Task: estimate the transition-state theory on optB88-vdW//r2SCAN+rVV10 (no better than guessing on published processes) result for the initial uptake of MoOCl4 after the inhibitor butanal (100 Pa; a layer with a one-molecule gap in each cell wherever it stays) on uncovered TiN(100) compared with amorphous SiO2 having an OH density of 4.1 nm⁻² (10 Pa precursor partial pressure) (remark: r2SCAN+rVV10 missed its lab check on sticking probabilities; first steps on ideal surfaces, not a film's selectivity; one patch of a glass that a learned potential made; the limits are for a further step that takes 1 s or no time; the slab has a lower form; this approach missed its lab check on selectivity; uptake on TiN(100) is rough).
Answer: lower limit of log10 of the uptake rate on TiN(100) over that on SiO2 at 550 °C 0.3 and upper-bound log10 uptake-rate ratio TiN(100)/SiO2 at 550 °C 2.4